We ran SCAN on LiAgBiAsO6 [R3] (remark: doubtful: it includes the strain energy of another functional's geometry) and found that its ΔE_mix vs. C2 Ag2BiAsO6 and C2 Li2BiAsO6 is 17.03 meV/atom.